When C24H16Br4Cu2FeN8 (#2) is calculated with r²SCAN+rVV10, the formation enthalpy is 0.07 eV atom⁻¹.

When GdAsTe (Pnma) is calculated with r²SCAN+rVV10, the formation enthalpy is -1.38 eV atom⁻¹.

When Rh2 Ti1 Zn1 (#123) is calculated with r2SCAN meta-GGA, the formation enthalpy is -0.80 eV atom⁻¹.

When MgCdO2 (I-42d) is calculated with r2SCAN meta-GGA, the formation enthalpy is -2.00 eV atom⁻¹.